Computed values

## polar orthorhombic (Pca21) HfO₂ with Si on 6.25% of the cation sites, no applied stress, one quasirandom Hf₃₀Si₂O₆₄ supercell, lowest-energy route found for polarity inversion of 32 f.u., path unconstrained
r2SCAN+rVV10 results
volume per cation site (at the transition state): 32.85 Å³
calculated band gap (at the transition state): 4.89 eV

## parallel bilayer of MgCl2 on H-MoTe2 sliding from AbA BcA to AbA CaB stacking, stacking order: bottom → top, anions: uppercase, in-plane lattices: strained to match
LDA results
remark: not checked against measurements
peak interlayer shear stress (out of AbA BcA stacking): 296 MPa

## antipolar Pbca phase of ZrO₂ with La substituted on 12.5% of the cation sites and 3.12% of the O sites vacant for charge compensation, zero stress, one Zr₂₈La₄O₆₂ special quasirandom structure (SQS)
r2SCAN+rVV10 results
remark: not checked against measurements
shortest edge of the pseudocubic cell: 5.135 Å
middle edge of the pseudocubic cell: 5.190 Å
longest edge of the pseudocubic cell: 5.257 Å

## Mo atom inserted into amorphous Si₂N₂O, Fermi level in the centre of the gap
r2SCAN results
remark: not checked against measurements; a learned potential made the glass; no lower charge was tried; the guest binds to a flaw of the glass in some cells
most stable charge state: 0.00 e

## RuSi in Pm-3m, vacancy-mediated Si self-diffusion jump, 2.91 Å hop along (1, 0, 0) in fractional coordinates
LAK + a wind-force scattering model results
remark: the same calculation in r2SCAN missed its lab check; the calculated sign isn't robust; its sign is often wrong in transition metals
electron-wind coefficient K, the wind's effective charge times the resistivity (negative if pushed along the electron flow) (current along the jump): -10 μΩ cm

## gaseous W(OMe)⁻, quintet, anion of: methoxotungsten
ωB97X-D3(BJ) results
zero-point energy: 1.090 eV
lowest harmonic wavenumber: 30 cm-1
highest harmonic wavenumber: 3005 cm-1

## technetium–tellurium neutral-atom pair in isolation, lowest state found, V(r)/(Z_1Z_2e²/4πε_0r)
scalar-relativistic r2SCAN results
remark: not checked against measurements
screening function (0.35 Å apart): 0.0937
screening function (0.4 Å apart): 0.0737
screening function (0.45 Å apart): 0.0597
screening function (0.5 Å apart): 0.0494
screening function (0.6 Å apart): 0.0340
screening function (0.7 Å apart): 0.0228

## gaseous SiH2(nPr)⁺, singlet, cation of: dihydrido(propyl)silicon
ωB97X-D3(BJ) results
Si-H distance (center to ligand): 1.473 Å
Si-C distance (center to ligand): 1.832 Å
smallest C-Si-H angle: 119 degrees
largest C-Si-H angle: 124 degrees
H-Si-H angle: 116 degrees

## Mo₂N in I4₁/amd, Si randomly substituted for Mo, 6.2 defects per 100 lattice sites, i.e. 9% of the Mo sublattice
PBEsol results
remark: the perfect host distorts too; even the perfect host changes shape in PBEsol, so it may not keep this structure; a cell changed shape, which a film might not allow
density of states at the Fermi level: 0.53 states/(eV atom)

## acetylacetonate detachment step Al(C5H7O2)I* → AlI* + C5H7O2* on RhAl(110) (Al/Rh-terminated), acac: acetylacetonate
optB88-vdW//rev-vdW-DF2 results
remark: the same calculation in rev-vdW-DF2 missed its lab check; a pose with a barely broken bond is lower
activation barrier from the adsorbed reactant: 1.63 eV

## reaction Ir(cod)Cp(g) + 13/2 N2H4(g) → Ir(s) + 13 HCN(g) + 15 H2(g), cod: 1,5-cyclooctadiene
rev-vdW-DF2 results
remark: this method missed its lab check, putting depositions too far uphill
electronic reaction energy: 15.08 eV
reaction free energy with each gas at 1 bar (200 °C): -3.08 eV
reaction free energy with each gas at 1 bar (300 °C): -6.00 eV
reaction free energy with each gas at 1 bar (400 °C): -8.96 eV

## Ru in Fm-3m, B interstitial at the (111) CTB
r2SCAN results
remark: not checked against measurements
segregation energy (on the lowest site in the fault, negative if bound): 0.845 eV
segregation energy (on the lowest site near the fault, negative if bound): 0.032 eV

## monoclinic HfO₂ in P2₁/c, pair made of a nitrogen-for-oxygen substitution and a hydrogen interstitial, O site type: 3 × Hf at mean 2.08 Å, spin polarization 1 μB at q = +1 and 0 μB at q = 0
HSE06 results
remark: one charge is never the lowest (negative U); such values missed their lab check
relaxation energy (charge +1, from the geometry of charge 0): 1.14 eV
Huang Rhys factor (charge +1, from the geometry of charge 0): 32
effective phonon energy (charge +1, along the +1/0 configuration coordinate): 30 meV
relaxation energy (charge 0, from the geometry of charge +1): 1.38 eV
Huang Rhys factor (charge 0, from the geometry of charge +1): 34
effective phonon energy (charge 0, along the +1/0 configuration coordinate): 36 meV

## Si, scandium interstitial, charge +2, spin 1/2, about C3v symmetry, nucleus: Si with 4 Si at 2.35 to 2.36 Å, 4.55 Å from the atom with the most spin, mean of 3 alike
r2SCAN on HSE06 geometries results
remark: rough, as it's sensitive to the k-mesh; the isotropic part lacks core polarization
isotropic ²⁹Si hyperfine coupling a: -10.7 MHz
axial ²⁹Si hyperfine coupling b (A∥ = a + 2b): -0.31 MHz

## gaseous MnO⁺, cation of: manganese monoxide
ωB97M-V//ωB97X-D3(BJ) results
remark: spin-contaminated
ground-state spin multiplicity: 5

## the gas-phase dissociation GeF2I2 → GeFI2 + F
B2GP-PLYP-D3(BJ)//ωB97X-D3(BJ) results
remark: not checked against measurements
bond dissociation energy at 0 K: 4.93 eV